DFT results

## pyrite-type rhodium diselenide
HSE results
spin moment of Rh: 0.69 μB

## Rh2Si in #62
MS2 results
spin moment of Rh: 0.00 μB

## HfRh in #221
r2SCAN+rVV10 results
spin moment of Rh: 0.00 μB

## Heusler Rh2MnSn in #225
vdW-DF3-opt2 results
spin moment of Rh: 0.00 μB
spin moment of Mn: 3.68 μB

## Heusler Rh2MnGe in #225
GGA-PBEsol results
spin moment of Rh: 0.00 μB
spin moment of Mn: 3.43 μB

## Rh2FeSn in I4/mmm
LAK results
spin moment of Rh: 0.51 μB
spin moment of Fe: 3.50 μB

## B2 YRh in Pm-3m
r2SCANh results
spin moment of Rh: 0.26 μB